Calculated properties

We ran r2SCAN on monoclinic ordered Zr0.5Ti0.5O2 in P21, #4 and found that its volume is 10.7 Å³/atom.
When rhombohedral SnPbSeTe in R3m, #160 is calculated with PBEsol, the volume is 29.5 Å³/atom.